Computed values

r2SCAN predicts that a neutral O vacancy in Mg2NiIrO6 [P21/c] (O-rich) has a formation energy E_f of 2.7 eV.
r2SCAN predicts that a neutral oxygen vacancy defect (Vac_O) in Ba2Nb2O7 (barium niobium oxide) [C2/m, monoclinic] (O-rich) has a formation energy E_f of 5.8 eV.
r2SCAN gives a neutral zinc vacancy defect (Vac_Zn) in ZrTiZnN (zirconium titanium zinc nitride) [Cmcm, orthorhombic] (Zn-rich) a formation energy E_f of 2.0 eV.
r2SCAN+rVV10 predicts that a neutral copper vacancy defect (Vac_Cu) in NaCuTe (sodium copper telluride) [P4/nmm, tetragonal] (Cu-rich) has a formation energy E_f of -0.4 eV.
r2SCAN gives a neutral Mn vacancy in MnCo2Ga4 [P4/mmm] (Mn-rich) a formation energy E_f of 0.5 eV.
r2SCAN gives a neutral N vacancy in ZnZr6N4 [Cmcm] (N-rich) a formation energy E_f of 3.6 eV.
r2SCAN gives a neutral O vacancy in K2Cd2O3 [P21/c] (O-rich) a formation energy E_f of 2.9 eV.
r2SCAN+rVV10 gives a neutral S vacancy in PtGeS [Pca21] (S-rich) a formation energy E_f of 3.5 eV.
r2SCAN predicts that a neutral nitrogen vacancy defect (Vac_N) in TiMoN2 (titanium molybdenum nitride) [P6_3/mmc, hexagonal] (N-rich) has a formation energy E_f of 0.7 eV.
r2SCAN gives a neutral strontium vacancy defect (Vac_Sr) in NaSrAu2In2 intermetallic [Pmn2_1, orthorhombic] (Sr-rich) a formation energy E_f of 2.6 eV.
r2SCAN predicts that a neutral nickel vacancy defect (Vac_Ni) in TmNiSi2 (thulium nickel silicide) [Cmcm, orthorhombic] (Ni-rich) has a formation energy E_f of 2.1 eV.
r2SCAN predicts that a neutral nitrogen vacancy defect (Vac_N) in Ba2GaN (barium gallium nitride) [Pnma, orthorhombic] (N-rich) has a formation energy E_f of 1.5 eV.